crystal	case	theory	remark	result
Mg,Mo co-doped antipolar orthorhombic Pbca HfO2 with 3.12% Mg and 3.12% Mo on the cation sites	stress-free, Hf30MgMoO64 SQS supercell, one configuration	DFT-PBEsol	not checked against measurements	computed E_gap (counting any defect levels) 1.9 eV
hexagonal La2O3 with a bare (0001) surface	O atom (bonded to H and C, and to La of the surface; donating an H bond to O) of intact adsorbed MeOH, coverage 0.83 × 10¹⁴ cm⁻²	HSE06 ΔSCF on r2SCAN+rVV10 geometries	not checked against measurements; at best metastable, as a reacted form is lower; a little less sure, as it converged slowly	ΔBE(O 1s) vs. O bonded to H and C in MeOH(g) -2.02 eV
amorphous Si28B6P4O75 (BPSG, 3 B : 2 P : 14 Si)	reaction B-O + H2S → B-SH + H-O of one molecule with one B-O bond, initial state with the molecule next to a single representative bond, d(B–O) = 1.38 Å, ∠B–O–P = 142°, attacked B bonded to 3 O, leaving O to 1 B + 1 P	r2SCAN+rVV10	the glass is a bond-switching model	d(B–O) between the attacked and leaving atoms 1.38 angstrom; separation between the B under attack and the incoming molecule's S 4.41 angstrom; d(S_molecule–H_transferred) 1.34 angstrom; O(leaving)–H(transferred) distance 5.05 angstrom
uncovered, distorted (100) face of TaN in its cubic phase	surface Ta atom (bonded to 5 N, and to Cl and Mo of the adsorbate; 0.4 Å below the adsorbate-free surface's top heavy atom) beside intact adsorbed MoOCl4, coverage 0.65 × 10¹⁴ cm⁻²	r2SCAN on r2SCAN+rVV10 geometries	the thin slab distorts; the surface is metastable, as it has a lower form; partly dissociated, with a bond stretched by over 18%; at best metastable, as a reacted form is lower	atoms-in-molecules (AIM) charge on Ta in the ground state 1.96 e; Bader charge of Ta with the core hole (hole charge included) 1.47 e